Simulation summary

a free-standing (-111) slab of monoclinic (P21/c) HfO2 with 6 cation layers (with 2 H2O taken up on each face, doped with 1 Si for Hf per 44 Å² cell, dopants in the middle layers) was studied in r2SCAN on r2SCAN+rVV10 geometries (remark: not checked against measurements), where its Si solution energy E_sol (α-cristobalite as source, monoclinic HfO2 as by-product) equals 2.260 eV per Si.

Within LDA on r2SCAN+rVV10 geometries, a free-standing ZrO2 slab (parent phase: polar orthorhombic Pca21, orientation: (111), cation layers: 6) (polar axis c, with 1 × (OH⁻ added on the positive face and H⁺ added on the negative face), doped with 1 Si for Zr per 46 Å² cell, dopants in the middle layers) (remark: not checked against measurements) is found to have a Si solution energy E_sol (α-cristobalite as source, monoclinic ZrO2 as by-product) of 1.937 eV per Si.

Within LDA on r2SCAN+rVV10 geometries, a free-standing (110) film of 6 cation layers cut from rutile (P42/mnm) TiO2 (2×1 cell, bare, doped with 1 Si for Ti per 38 Å² cell, dopants in the middle layers) (remark: not checked against measurements) is found to have a solution energy (taking up α-cristobalite and giving off rutile TiO2) of 0.804 eV per Si and a magnitude of the change in the vacuum-level step ΔE_vac due to doping of 0.15 eV.